Simulation summary

compound	symmetry	case	functional	result
PtTe	No. 166	2D slab, 2 monolayers	rev-vdW-DF2	mean distance to the nearest neighbour 2.620 Å; height between the outermost atoms 10.77 Å; mean spacing of the layers 6.747 Å
RhCoPt2	C2/m	(010) surface, 6.7 Å film	DFT-PBEsol	mean distance to the nearest neighbour 2.539 Å; distance between the film's outermost nuclei 5.252 Å; shortest distance between two atoms 2.402 Å
S-Al$_2$CuMg (0 0 1)	-	14.2 Å thick	DFT-PBEsol	mean distance to the nearest neighbour 2.529 Å; distance between the film's outermost nuclei 13.40 Å; shortest distance between two atoms 2.463 Å
W$_4$As$_3$Te$_2$I$_3$	No. 6	2D slab, 1-layer slab	PBE+D3(BJ)	mean distance to the nearest neighbour 2.637 Å; height between the outermost atoms 10.36 Å; lattice constant a 3.441 Å; lattice constant b 6.033 Å
monoclinic indium monoselenide	No. 12	2D slab, 2 monolayers	PBE+D3(BJ)	mean distance to the nearest neighbour 2.680 Å; height between the outermost atoms 7.924 Å; mean spacing of the layers 4.621 Å
ordered WS$_{1.75}$Te$_{0.25}$	No. 8	2D slab, 2 monolayers	PBE+D3(BJ)	mean distance to the nearest neighbour 2.434 Å; height between the outermost atoms 9.877 Å; mean spacing of the layers 6.329 Å
TiHf$_2$N$_3$ (10$\bar{1}$0)	No. 164	10.8 Å thick	DFT-PBEsol	mean distance to the nearest neighbour 2.100 Å; distance between the film's outermost nuclei 9.696 Å; shortest distance between two atoms 1.913 Å
AuSrSi$_3$ (1 0 0)	No. 107	8.9 Å thick	DFT-PBE	mean distance to the nearest neighbour 2.616 Å; distance between the film's outermost nuclei 6.877 Å; shortest distance between two atoms 2.440 Å
Ti$_2$HfN$_3$ (10$\bar{1}$0)	No. 164	8.0 Å thick	DFT-PBE	mean distance to the nearest neighbour 2.033 Å; distance between the film's outermost nuclei 6.821 Å; shortest distance between two atoms 1.953 Å
RuCoSi2	P4/mmm	(110) surface, 4.1 Å film	DFT-PBE	mean distance to the nearest neighbour 2.389 Å; distance between the film's outermost nuclei 2.034 Å; shortest distance between two atoms 2.354 Å
Cu$_2$NiCo (1 0 0)	No. 119	5.3 Å thick	DFT-PBEsol	mean distance to the nearest neighbour 2.435 Å; distance between the film's outermost nuclei 3.541 Å; shortest distance between two atoms 2.412 Å
Rh$_3$W (0001)	No. 194	6.5 Å thick	DFT-PBEsol	mean distance to the nearest neighbour 2.616 Å; distance between the film's outermost nuclei 4.283 Å; shortest distance between two atoms 2.598 Å
dicalcium nitride (Ca$_2$N)	No. 166	(11$\bar{2}$0) surface plane, 5.4 Å thick	DFT-PBE	mean distance to the nearest neighbour 2.249 Å; distance between the film's outermost nuclei 3.522 Å; shortest distance between two atoms 2.192 Å
CuCo (10$\bar{1}$0)	No. 164	6.5 Å thick	DFT-PBEsol	mean distance to the nearest neighbour 2.410 Å; distance between the film's outermost nuclei 4.874 Å; shortest distance between two atoms 2.350 Å
MgCa (11$\bar{2}$0)	No. 166	3.7 Å thick	DFT-PBE	mean distance to the nearest neighbour 3.369 Å; distance between the film's outermost nuclei 2.189 Å; shortest distance between two atoms 3.365 Å
zinc-blende gallium phosphide (1 1 0)	No. 216	5.8 Å thick	DFT-r2SCAN	mean distance to the nearest neighbour 2.335 Å; distance between the film's outermost nuclei 4.252 Å; shortest distance between two atoms 2.318 Å
PtCu3	Pm-3m	(111) surface, 4.3 Å film	DFT-PBE	mean distance to the nearest neighbour 2.574 Å; distance between the film's outermost nuclei 2.179 Å; shortest distance between two atoms 2.568 Å
HfWC	-	(11-20) film, about 8 Å thick, with Ta for the outermost Hf	DFT-PBE	mean distance to the nearest neighbour 2.115 Å; height between the outermost atoms 6.190 Å; distance from a replaced site to the nearest atom of the rest of the film 2.108 Å
LiGaS2	Pmn21	(100) surface, 5.7 Å film	DFT-PBEsol	mean distance to the nearest neighbour 2.240 Å; distance between the film's outermost nuclei 4.297 Å; shortest distance between two atoms 2.144 Å
potassium iodide (KI)	-	(001)-cut slab, ≈11 Å thick, K → Na substitution at the outermost K sites	DFT-PBE	mean distance to the nearest neighbour 3.328 Å; height between the outermost atoms 6.936 Å; distance from a replaced site to the nearest atom of the rest of the film 3.188 Å
Ga$_2$Au (1 1 0)	No. 225	8.8 Å thick	DFT-PBE	mean distance to the nearest neighbour 2.692 Å; distance between the film's outermost nuclei 6.887 Å; shortest distance between two atoms 2.651 Å
rock-salt hafnium carbide (0 0 1)	-	9.3 Å thick	DFT-PBE	mean distance to the nearest neighbour 2.276 Å; distance between the film's outermost nuclei 6.988 Å; shortest distance between two atoms 2.233 Å
MoWTaTi (0 1 0)	No. 35	4.5 Å thick	DFT (LDA)	mean distance to the nearest neighbour 2.534 Å; distance between the film's outermost nuclei 2.226 Å; shortest distance between two atoms 2.425 Å
Al$_4$TaTi (0 1 0)	No. 38	7.7 Å thick	DFT (LDA)	mean distance to the nearest neighbour 2.710 Å; distance between the film's outermost nuclei 6.138 Å; shortest distance between two atoms 2.654 Å